PET-OMat-S (machine-learned potential) gives In2Ga5N6Sb (No. 160) (remark: without LO-TO splitting) a highest zone-center phonon frequency of 680 cm-1. DFT-PBEsol gives CsTaI6 (No. 12) (remark: without LO-TO splitting) a highest zone-center phonon frequency of 163 cm-1. GFN1-xTB (tight binding) predicts that Al2PAs (No. 115) (lattice fixed to that of Ga2PAs) (remark: without LO-TO splitting) has a highest zone-center phonon frequency of 365 cm-1. rVV10 gives C8H8Br4 (P21/c) (at 1.5 GPa) (remark: without LO-TO splitting) a highest zone-center phonon frequency of 3040 cm-1. PET-OMAD-S (machine-learned potential) predicts that Hf2InN (No. 160) (remark: without LO-TO splitting) has a highest zone-center phonon frequency of 502 cm-1. PET-OMAD-S (machine-learned potential) gives LiBa2AgAs2 (No. 187) (remark: without LO-TO splitting) a highest zone-center phonon frequency of 337 cm-1. PET-OMat-S (machine-learned potential) predicts that RuCu3Al3 (No. 160) (remark: without LO-TO splitting) has a highest zone-center phonon frequency of 333 cm-1. r2SCAN+D3(BJ) predicts that C6H6BrN (No. 11) (6 GPa) (remark: without LO-TO splitting) has a highest zone-center phonon frequency of 3247 cm-1. PET-OMat-S (machine-learned potential) gives Fe2SiGe (No. 4) (remark: without LO-TO splitting) a highest zone-center phonon frequency of 428 cm-1. DFT (LDA) gives Tl2LiMnH6 (P-3m1) (remark: without LO-TO splitting) a highest zone-center phonon frequency of 1651 cm-1. SevenNet-0 (machine-learned potential) gives Sc2VPO8 (Amm2) (remark: without LO-TO splitting) a highest zone-center phonon frequency of 1036 cm-1. MACE-MPA-0 (machine-learned potential) gives Co4PdRu3 (No. 187) (remark: not the ground state; without LO-TO splitting) a highest zone-center phonon frequency of 219 cm-1. DFT-PBEsol gives TaNb2W4Cr (No. 166) (remark: without LO-TO splitting) a highest zone-center phonon frequency of 261 cm-1. DFT-PBEsol predicts that U2Ti (P6/mmm) (remark: without LO-TO splitting) has a highest zone-center phonon frequency of 235 cm-1. SevenNet-l3i5 (machine-learned potential) gives SrCu2GeSe4 (No. 121) (remark: without LO-TO splitting) a highest zone-center phonon frequency of 254 cm-1. DFT-PBEsol gives Pt3PdCo4 (No. 99) (remark: without LO-TO splitting) a highest zone-center phonon frequency of 274 cm-1.